Calculated properties

ωB97M-V//ωB97X-D3(BJ) gives gas-phase negative ion formation via e⁻ + RuOCl2 → RuCl2⁻ + O (remark: not checked against measurements; unsure, as CCSD(T) disagrees; a ground state's spin is unsure) a thermochemical threshold energy at 0 K of 1.30 eV.